Calculations on α-quartz SiO₂(0001) with 9.7 F per nm² and adsorbed BCl₃ (molecular adsorbate, areal density 0.70 nm⁻²) with r2SCAN+rVV10 yield a shortest non-bonded adsorbate B to surface F distance of 2.96 Å and a largest B-Cl bond length change upon adsorption of 0.007 Å.